We ran r²SCAN on ScAl2Si [I4/mmm] and found that its interband ε2 (3 eV) is 23 and its interband ε2 (5 eV) is 9.3.
We ran r²SCAN on hexagonal Ti5Te [P-62m] and found that its interband ε2 (0.5 eV) is 53, its interband ε2 (0.75 eV) is 53, its interband ε2 (1 eV) is 46, its interband ε2 (1.25 eV) is 32, its interband ε2 (1.5 eV) is 25 and its interband ε2 (2 eV) is 32.
We ran r²SCAN on tetragonal Sc3AuC [I4/mcm] and found that its interband ε2 (0.5 eV) is 47, its interband ε2 (0.75 eV) is 20, its interband ε2 (1 eV) is 16, its interband ε2 (1.25 eV) is 10, its interband ε2 (1.5 eV) is 10 and its interband ε2 (2 eV) is 11.
When BaPdAuAl2 [P4/nmm] is calculated with r²SCAN, the interband ε2 (0.5 eV) is 57, the interband ε2 (0.75 eV) is 47, the interband ε2 (1 eV) is 48, the interband ε2 (1.25 eV) is 25, the interband ε2 (1.5 eV) is 22 and the interband ε2 (2 eV) is 13.